Calculated properties

CoGa4LaRh2 [R-3m, no. 166] was studied in SevenNet-0 (machine-learned potential) (remark: without LO-TO splitting), where its maximum zone-center phonon frequency (no LO-TO splitting) equals 209 1/cm.

Rb2Se2Te [Cmc2_1, no. 36] was studied in PBEsol (remark: without LO-TO splitting), where its maximum zone-center phonon frequency (no LO-TO splitting) equals 193 1/cm.

InNb4Se4Te4 [F-43m, no. 216] was studied in PET-MAD-S 1.6 (machine-learned potential) (remark: without LO-TO splitting), where its maximum zone-center phonon frequency (no LO-TO splitting) equals 237 1/cm.

MnFe3Co3 [R3m] was studied in PBEsol (remark: without LO-TO splitting), where its maximum zone-center phonon frequency (no LO-TO splitting) equals 281 1/cm.

Mo8W [I4/mmm, no. 139] was studied in PBEsol (remark: without LO-TO splitting), where its maximum zone-center phonon frequency (no LO-TO splitting) equals 260 1/cm.

Co4Pt3 [I4/mmm, no. 139] was studied in MACE-MPA-0 (machine-learned potential) (remark: without LO-TO splitting), where its maximum zone-center phonon frequency (no LO-TO splitting) equals 228 1/cm.

Co2YZn [R3m, no. 160] was studied in SevenNet-l3i5 (machine-learned potential) (remark: without LO-TO splitting), where its maximum zone-center phonon frequency (no LO-TO splitting) equals 252 1/cm.

Within PET-OMat-S (machine-learned potential), Mn3TaTi2 [P4/mmm, no. 123] (remark: without LO-TO splitting) is found to have a maximum zone-center phonon frequency (no LO-TO splitting) of 272 1/cm.

Within MACE-MPA-0 (machine-learned potential), Ag4SiSe4 [Cm] (remark: without LO-TO splitting) is found to have a maximum zone-center phonon frequency (no LO-TO splitting) of 375 1/cm.

Within PBEsol, Cu3Ir [R-3m, no. 166] (remark: without LO-TO splitting) is found to have a maximum zone-center phonon frequency (no LO-TO splitting) of 261 1/cm.

GeLa3N [P4/mbm, no. 127] was studied in PET-OMat-S (machine-learned potential) (remark: without LO-TO splitting), where its maximum zone-center phonon frequency (no LO-TO splitting) equals 365 1/cm.

Ir8Mo [I4/mmm, no. 139] was studied in PET-MAD-S 1.6 (machine-learned potential) (remark: without LO-TO splitting), where its maximum zone-center phonon frequency (no LO-TO splitting) equals 217 1/cm.

MgMoO4 [C2/c] was studied in rVV10 (remark: without LO-TO splitting), where its maximum zone-center phonon frequency (no LO-TO splitting) equals 887 1/cm.

Within PBEsol, Ti3Nb3Ge2Si [P-62m] (remark: without LO-TO splitting) is found to have a maximum zone-center phonon frequency (no LO-TO splitting) of 487 1/cm.

Na4GaI5 [C2/m] was studied in PBEsol (remark: without LO-TO splitting), where its maximum zone-center phonon frequency (no LO-TO splitting) equals 151 1/cm.

Within PET-OMat-S (machine-learned potential), Au2Zn4Zr3 [C2/m, no. 12] (remark: without LO-TO splitting) is found to have a maximum zone-center phonon frequency (no LO-TO splitting) of 203 1/cm.

Within PBEsol, CdS2Te3Zn4 [Cm, no. 8] (remark: without LO-TO splitting) is found to have a maximum zone-center phonon frequency (no LO-TO splitting) of 311 1/cm.

MnCo4Al5 [P4/mmm] was studied in MACE-MPA-0 (machine-learned potential) (remark: without LO-TO splitting), where its maximum zone-center phonon frequency (no LO-TO splitting) equals 367 1/cm.

Within MACE-MPA-0+D3(BJ) (machine-learned potential), Cs5CuSb2 [R-3m, no. 166] (remark: without LO-TO splitting) is found to have a maximum zone-center phonon frequency (no LO-TO splitting) of 232 1/cm.

MgSnN2 (magnesium tin nitride) [I-42d, no. 122] was studied in MACE-MPA-0+D3(BJ) (machine-learned potential) (remark: without LO-TO splitting), where its maximum zone-center phonon frequency (no LO-TO splitting) equals 616 1/cm.

Within PBEsol, AgPdSr2 [Fm-3m, no. 225] (remark: without LO-TO splitting) is found to have a maximum zone-center phonon frequency (no LO-TO splitting) of 134 1/cm.

Within rVV10, Cl2PtS2 [C2/m, no. 12] (remark: without LO-TO splitting) is found to have a maximum zone-center phonon frequency (no LO-TO splitting) of 415 1/cm.

Within PET-OMat-S (machine-learned potential), Sr2ZnAl3 [Cm] (remark: without LO-TO splitting) is found to have a maximum zone-center phonon frequency (no LO-TO splitting) of 284 1/cm.

Within PET-OMat-S (machine-learned potential), Au2CsRb [Amm2, no. 38] (remark: without LO-TO splitting) is found to have a maximum zone-center phonon frequency (no LO-TO splitting) of 72 1/cm.

Within PBEsol, In2TaTi3 [P-3m1, no. 164] (remark: without LO-TO splitting) is found to have a maximum zone-center phonon frequency (no LO-TO splitting) of 267 1/cm.

Ta2Ni3 [P4/nmm] was studied in MACE-MPA-0 (machine-learned potential) (remark: without LO-TO splitting), where its maximum zone-center phonon frequency (no LO-TO splitting) equals 203 1/cm.

Within MACE-MPA-0 (machine-learned potential), FeLaP2Ru [I-4m2, no. 119] (remark: without LO-TO splitting) is found to have a maximum zone-center phonon frequency (no LO-TO splitting) of 364 1/cm.

Within PBEsol, Ag2CuZn3 [Cmmm] (remark: without LO-TO splitting) is found to have a maximum zone-center phonon frequency (no LO-TO splitting) of 201 1/cm.

Co3Ni2O8 [C2/m] was studied in PBEsol (remark: without LO-TO splitting), where its maximum zone-center phonon frequency (no LO-TO splitting) equals 682 1/cm.

In6Ir4Sr [I-42m, no. 121] was studied in PET-OMat-S (machine-learned potential) (remark: without LO-TO splitting), where its maximum zone-center phonon frequency (no LO-TO splitting) equals 200 1/cm.

Co5Pd [P-3m1, no. 164] was studied in PET-OMat-S (machine-learned potential) (remark: without LO-TO splitting), where its maximum zone-center phonon frequency (no LO-TO splitting) equals 261 1/cm.

NbW2Mo3 [Cmmm] was studied in PBEsol (remark: without LO-TO splitting), where its maximum zone-center phonon frequency (no LO-TO splitting) equals 267 1/cm.